Mn3B [P42/n] by r²SCAN => density 7.09 g/cm³, energy above competing phases 64 meV/atom, cohesive energy 4.14 eV/atom, states at Fermi level 0.45 per eV per atom
orthorhombic NbSe [Pmc21, #26] by r2SCAN+rVV10 => volume 20 Å³/atom